At the PBE+U level, orthorhombic CsMnF5 in Pmc2_1 shows a total magnetic moment per atom of 0.43 Bohr magnetons per atom.
According to GGA-PBE, orthorhombic tantalum(V) oxide in Cmmm ((001) biaxial strain, ε = +1.5%) has a distance from O to its farthest first-shell neighbor of 2.264 angstrom and an out-of-plane strain ε⊥ for the (001) orientation of -0.163 %.
According to GGA-PBEsol, CoPt in P63/mmc (no spin) has a unit cell dimension a of 2.660 angstrom, a lattice constant c of 8.301 angstrom, a ρ of 16.59 g/cm³ and an average nearest-neighbour interatomic distance of 2.582 angstrom. When CoPt (P4/mmm) is measured, the density is 15.5 g/cm³ (equiatomic permanent-magnet alloy).
At the DFT-LDA level, tetragonal YAlAs2 in P4/mmm shows a formation enthalpy of -0.81 eV per atom.
At the PET-OMat-S (machine-learned potential) level, rhombohedral Zn5Se2Te3 in R3m (remark: without LO-TO splitting) shows a highest-frequency Γ mode without LO–TO splitting of 218 cm-1.
At the optB88-vdW level, trigonal PtMoSe3Te in P3m1 shows a N(E) within ~0.2 eV of EF of 0.530 states/eV per atom.
According to HSE06@PBE, orthorhombic SnGeO4 in Cmmm (ε = +3% along [001], all other strain components zero) has a theoretical direct band gap of 1.896 eV.
At the optB88-vdW level, tetragonal PbSn4Se5 in I4/mmm (+1.6% (001) biaxial strain, out-of-plane dimension fixed) (remark: doubtful: so small a gap may close between the k-points) shows a theoretical band gap of 0.05 eV.
According to GGA-PBE, orthorhombic CoNiB in Ima2 ((001) biaxial strain, ε = -1%) has a mean atomic volume of 8.6 Å3/atom.
According to GGA-PBEsol, cubic MgHgIn4S8 in F-43m ((110) biaxial strain, ε = +4.5%) has a theoretical direct band gap of 0.473 eV.
According to TPSS, monoclinic LuScSi2Se7 in C2 (8 GPa) has a hole effective mass (harmonic mean over directions) of 0.334 mₑ.
According to r2SCAN meta-GGA, cubic CdInGe in F-43m has a mean atomic volume of 25.1 Å3/atom.